{"formula": "intermetallic EuCo2Ga3", "sg": "Cmcm", "xc": "DFT (r2SCAN)", "4s orbital population per Ga atom (occupied states)": 1.1, "gallium 4s band centre (filled states only, Fermi level at zero) [eV]": -7.03, "4p orbital population per Ga atom (occupied states)": 2.3, "gallium 4p band centre (filled states only, Fermi level at zero) [eV]": -3.40}
{"formula": "plutonium vanadium chloride PuVCl5", "sg": "P21/m", "xc": "r2SCAN+U+rVV10", "size of the spin moment per plutonium atom with spin-orbit interaction included [Bohr magnetons]": 4.52, "size of the spin moment per vanadium atom with spin-orbit interaction included [Bohr magnetons]": 2.49}
{"formula": "Sr3Al4", "sg": "Immm", "xc": "DFT (r2SCAN)", "width of the hyperbolic frequency range [eV]": 0.00, "average interband dielectric loss factor ε″ over the 800–2500 nm band": 23}
{"formula": "francium gold arsenide Fr2AuAs", "sg": "Cmcm", "xc": "r2SCAN+rVV10", "electron density-of-states effective mass [m_0]": 0.65, "effective density of states in the conduction band at 300 K [per cm³]": 1.3e+19, "spacing of the two lowest CBs [eV]": 0.05, "valence-band hole effective mass [m_0]": 0.89, "hole DOS mass m_dh [m_0]": 0.93, "valence band effective density of states N_v at 300 K [per cm³]": 2.3e+19}